Calculated properties

Q: What does PET-OMat-S+D3(BJ) (machine-learned potential) give for a free-standing 2D crystal of rhombohedral Sb₂Se₂Te [#166] (thickness 1 layer)?
A: The formation energy from the elements is -0.1 eV atom⁻¹.

Q: What does GGA-PBEsol give for monoclinic InGaSbP [#8]?
A: The formation energy from the elements is -0.2 eV atom⁻¹.